Computed values

Sn$_{2}$Cd$_{2}$AgCu$_{3}$Se$_{8}$ (C2, no. 5) by WC (remark: doubtful: it includes the strain energy of another functional's geometry) => formation energy from the elements -0.26 eV per atom